First-principles data

| crystal | space group | system | theory | remark | result |
|---|---|---|---|---|---|
| Sn4PtS8Se2 | P3m1 | As_Se (next to 3 Pt), 1 in 6 | r2SCAN+D3(BJ) | - | computed gap between filled and empty levels 0.000 eV |
| V3Se2S2 | Cm | - | DFT-PBEsol | - | formation energy -0.94 eV/atom |
| Hf3Co2Ge3 | Cmcm | - | DFT-PBEsol | - | volume 15.6 Å³/atom |
| CoPt4Ni | P4/mmm | (110) surface, 5.7 Å film | DFT-HSE06 | - | computed band gap 0.00 eV |
| sodium trifluorocuprate (NaCuF3) | Pnma | (001) facet, 8.1 Å film | r2SCAN+D4 | - | net magnetic moment 0.20 μB/atom |
| TiZnGa | P-6m2 | Ga_Zn^×, 36-atom cell, from the pure elements | MACE-MPA-0 (machine-learned potential) | - | formation energy -0.17 eV |
| CdCuSi2P4 | I-4 | - | MS1 | - | formation energy -0.12 eV/atom |
| La2Ir4GaAs3 | P-4m2 | neutral La vacancy, 30-atom cell | DFT-PBEsol | - | density of states within about 0.4 eV of the Fermi level 0.530 states/eV per atom |
| CaZr3N4 | P63/mmc | Hf_Zr (site 2 of 2), 1 in 18 | r2SCAN+SOC | - | density of states within about 0.4 eV of the Fermi level 0.242 states/eV per atom |
| ordered Mg0.5Hg0.5I(11-20) surface | R-3m | 6.1 Å film | DFT-HSE06 | - | computed band gap 3.91 eV |
| Ag2TcI6 | R-3 | 2D form, 2 layers | DFT-HSE06 | - | work function 6.02 eV |
| MnPt3Cu(010) surface | Cmcm | 9.2 Å film | HSE12s | not the ground state | net magnetic moment 0.99 μB/atom |